Simulation summary

crystal; space group; functional; electron MFP at 300 K from r²SCAN [nm]
Li3Ca4IrN4; Cmmm; phonons alone in r²SCAN, at 300 K; 74.0
YNiAl4; Cmcm; phonons alone in r²SCAN, at 300 K; 10.2
L12 HfAl3; Pm-3m; phonons alone in r²SCAN, at 300 K; 11.3
RbK7ZnSn; P3m1; phonons alone in r²SCAN, at 300 K; 47.0